Task: estimate the DFT-LDA result for a thin (100)-oriented layer of Ni3Pt2 (~8 Å thick ({211} of the parent cubic lattice)).
Answer: net magnetization 0.58 μB/atom

Task: estimate the DFT (PBEsol) result for a neutral As-on-Al antisite (next to 3 As and 1 P) in Al5PAs4 in I-4 (30-atom cell, from the pure elements).
Answer: formation energy E_f 2.31 eV

Q: What does DFT (PBE) give for the (100) surface of MnP-type nickel monogermanide (d_slab = 10.8 Å)?
A: The surface energy is 1.70 J m-2.

Q: What does HSE06 hybrid DFT give for Al-site Cd (CdAl) (site 1 of 4) in Al4SeS3 in P3m1 (1 of 16 replaced)?
A: The theoretical widest gap in the density of states around E_F is 1.367 eV, the theoretical ε(lowest unoccupied) − ε(highest occupied) is 0.000 eV, the cell spin magnetic moment is 0.977 μB and the highest spin moment of any atom is 0.095 μB.